{"formula": "CdCN2", "sg": "R-3m", "case": "As substituting for Cd, 1 in 8", "xc": "DFT (r2SCAN)", "remark": "doubtful: the moment doesn't fit the electron count, so bands are partly filled on this k-mesh", "net spin magnetization integrated over the cell [μ_B]": 0.850, "largest local magnetic moment (spin contribution) [μ_B]": 0.277}
{"formula": "monoclinic In₆NPAs₄", "sg": "Pm", "case": "Si on the As site (site 2 of 4), 1 out of 8", "xc": "DFT (r2SCAN)", "cell length a [Å]": 5.906, "b lattice parameter [Å]": 4.077, "unit cell dimension c [Å]": 12.63, "average distance from the impurity site to the 4 nearest atoms [Å]": 2.581, "lattice volume change on a per-atom basis [%]": -0.454}
{"formula": "AlB4N4P", "sg": "Cm", "xc": "DFT (r2SCAN)", "m_e* [m₀]": 0.37}
{"formula": "TaWS₂Se₂", "case": "Sb on the Se site (next to 1 Ta and 2 W) in a sheet, 1 out of 12", "xc": "rMS-RPBEl", "remark": "doubtful", "vacuum work function [eV]": 5.55}
{"formula": "monoclinic Ca₃Zn₂Ge₄(0 1 0) slab", "sg": "C2/m", "case": "4.2 Å slab", "xc": "DFT (PBEsol)", "density of electronic states g(E) within roughly 0.2 eV on either side of the Fermi level [states/eV per atom]": 0.566}
{"formula": "cubic ZrCo₄Au", "sg": "F4̄3m", "case": "Ir on the Co site, 1 out of 16", "xc": "DFT (PBEsol)", "density of electronic states g(E) within roughly 0.4 eV on either side of the Fermi level [states/eV per atom]": 1.251, "degree of spin polarisation around E_F [%]": -62.64, "largest local magnetic moment (spin contribution) [μ_B]": 1.364}
{"formula": "trigonal RbLi₂AcBi₂(112̄0) slab", "sg": "P3̄m1", "case": "7.3 Å slab", "xc": "hybrid DFT (HSE06)", "average nearest-neighbour interatomic distance [Å]": 3.045, "slab thickness between the outermost nuclei [Å]": 6.216, "shortest interatomic contact [Å]": 2.705}
{"formula": "orthorhombic Ba₂ZnSi₃", "sg": "Fmmm", "case": "neutral Ba monovacancy (next to 8 Si and 4 Zn), 24 atoms per supercell", "xc": "OFR2", "density of electronic states g(E) within roughly 0.4 eV on either side of the Fermi level [states/eV per atom]": 0.327}
{"formula": "monoclinic mercury tungstate (HgWO₄)", "sg": "C2/c", "case": "S on the O site (4-fold site), 1 out of 16", "xc": "r2SCAN+rVV10", "remark": "doubtful: it includes the strain energy of another functional's geometry", "energy of substitution [eV]": 2.62}
{"formula": "rhombohedral TaRuCu₃Pt", "sg": "R3m", "xc": "hybrid DFT (HSE06)", "calculated VBM–CBM gap [eV]": 0.00}
{"formula": "tetragonal MgCdZn₆S₈", "sg": "P4̄2m", "xc": "hybrid DFT (HSE06)", "calculated largest gap near E_F [eV]": 3.254, "calculated energy gap between occupied and unoccupied states [eV]": 3.254}
{"formula": "tetragonal ScPdAuAg", "sg": "I4̄m2", "case": "neutral Sc-on-Au antisite, 32 atoms per supercell", "xc": "DFT (r2SCAN)", "density of electronic states g(E) within roughly 0.4 eV on either side of the Fermi level [states/eV per atom]": 0.440}
{"formula": "Ba3In2O5Se", "sg": "P4/mmm", "xc": "hybrid DFT (HSE06)", "calculated largest gap near E_F [eV]": 1.570, "calculated energy gap between occupied and unoccupied states [eV]": 1.570}
{"formula": "orthorhombic BaCuGa₂(1 1 0) slab", "sg": "Cmcm", "case": "7.8 Å slab", "xc": "hybrid DFT (HSE06)", "density of electronic states g(E) within roughly 0.2 eV on either side of the Fermi level [states/eV per atom]": 0.570}
{"formula": "Ca₂Au₆Sb", "case": "(101̄0)-oriented film, approximately 11 Å thick, indexed in the ordered unit cell, with Cu on the outermost Au sites", "xc": "DFT (r2SCAN)", "vacuum work function [eV]": 3.60}
{"formula": "tetragonal Ag₄Cu", "sg": "P4/nmm", "xc": "GAM", "remark": "doubtful: it includes the strain energy of another functional's geometry", "formation energy [eV/atom]": 0.10}
{"formula": "Sr2HfSnO6", "sg": "P21/c", "case": "Zr substituting for Hf, 1 in 4", "xc": "DFT (r2SCAN)", "cell length a [Å]": 5.749, "b lattice parameter [Å]": 5.767, "unit cell dimension c [Å]": 9.957, "average distance from the impurity site to the 6 nearest atoms [Å]": 2.086, "lattice volume change on a per-atom basis [%]": 0.236}
{"formula": "tetragonal Ba₂Ca₂P₂O", "sg": "I4/mmm", "xc": "DFT (PBEsol)", "C44 [GPa]": 23.81, "maximum phonon frequency at Γ (simulation cell) [cm-1]": 364.5, "ν (Hill average)": 0.234, "polycrystalline longitudinal elastic wave velocity v_l [km s⁻¹]": 4.916, "polycrystalline transverse sound velocity [km s⁻¹]": 2.898, "θ_D from the mean sound velocity [K]": 327.2}
{"formula": "orthorhombic SrMg₆La₅", "sg": "Immm", "xc": "hybrid DFT (HSE06)", "calculated VBM–CBM gap [eV]": 0.00}
{"formula": "ceria (CeO2)", "sg": "Fm-3m", "case": "neutral Ce interstitial, 24-atom cell", "xc": "PBE0", "calculated largest gap near E_F [eV]": 2.297, "calculated energy gap between occupied and unoccupied states [eV]": 0.514, "net spin magnetization integrated over the cell [μ_B]": 4, "largest local magnetic moment (spin contribution) [μ_B]": 1.003, "experiment": "undoped CeO2 (Fm-3m): band gap = 3.2 eV (approximate value)"}
{"formula": "NiHfAs₂", "case": "(100)-oriented film, ~10 Å thick, indexed on the ordered crystal's axes", "xc": "DFT (LDA)", "vacuum work function [eV]": 4.68}
{"formula": "ScIn2Se4", "sg": "R-3m", "case": "sheet, 1 layer", "xc": "BEEF-vdW", "formation energy [eV/atom]": -0.84}
{"formula": "tetragonal LaHf₂Pd₉", "sg": "P4/mmm", "xc": "DFT (PBEsol)", "density of electronic states g(E) within roughly 0.4 eV on either side of the Fermi level [states/eV per atom]": 0.130}
{"formula": "Al5NAs4", "sg": "Cm", "case": "(010) surface, 3.8 Å film", "xc": "hybrid DFT (HSE06)", "ionization potential [eV]": 6.06}
{"formula": "monoclinic NaLiH₂S₂", "sg": "C2", "case": "neutral Li-on-Na antisite, 24-atom supercell, referenced to the pure elements", "xc": "PBEsol+D3", "remark": "doubtful: it includes the strain energy of another functional's geometry", "formation enthalpy [eV]": 0.00}
{"formula": "La6CSb2", "sg": "Fm-3m", "case": "(111) surface, 17.3 Å film", "xc": "mBEEF", "density of electronic states g(E) within roughly 0.2 eV on either side of the Fermi level [states/eV per atom]": 1.207}
{"formula": "monoclinic Pb₆S₅Te", "sg": "C2/m", "xc": "DFT (PBEsol)", "cell volume per atom [Å3/atom]": 27.0}
{"formula": "double perovskite MgLa₂GeO₆", "case": "Cu on the Mg site, 1 out of 4", "xc": "DFT (r2SCAN)", "remark": "doubtful: the run may have ended in a false, metastable or unconverged electronic or spin state", "energy of substitution [eV]": 5.43}
{"formula": "monoclinic Na₂Ge₂BiSbTe₆", "sg": "Cm", "xc": "DFT (r2SCAN)", "cell volume per atom [Å3/atom]": 30.6}
{"formula": "YbCoIn5", "sg": "P4/mmm", "case": "neutral Co vacancy, 28-atom cell, from the pure elements", "xc": "DFT (r2SCAN)", "formation enthalpy [eV]": 0.20}
{"formula": "orthorhombic Nb₃SiN", "sg": "Cmcm", "case": "neutral N monovacancy, 30 atoms per supercell", "xc": "DFT (r2SCAN)", "density of electronic states g(E) within roughly 0.4 eV on either side of the Fermi level [states/eV per atom]": 0.442}
{"formula": "Hf2TaS3Te3", "case": "P substituting for Te (site 2 of 3) in a sheet, 1 in 9", "xc": "DFT (r2SCAN)", "vacuum work function [eV]": 4.83}